First-principles data

At the r²SCAN+rVV10 level, a bilayer of HfSSe (Se-Hf-S from the bottom) on GaSe midway between AbbA BaC and AbbA CbA stacking (atomic planes listed from the bottom, A/B/C for anions, layers strained to share one in-plane unit cell) (remark: not checked against measurements) shows a ΔE vs. AbbA BaC stacking of 8.70 meV per unit cell, an interlayer separation measured between the facing planes of atoms of 3.352 Å and a dipole potential step (upper vacuum relative to lower vacuum) of 20.8 mV.